First-principles data

crystal & space group & system & method & net magnetization [μB per atom] \\
\hline
uranium antimonide (USb) & Fm3̄m & (110)-oriented surface, film 8.6 angstroms in thickness & PBEsol+SOC & 1.2 \\
Ca2MnO4 & Pbam & (010) surface, 9.2 Å film & r²SCAN+rVV10 & 0.4 \\
FeAuZn & P4/nmm & - & GGA-PBEsol & 0.7 \\
CaMnFeSi₂ & I4̄m2 & - & GGA-PBEsol & 0.6 \\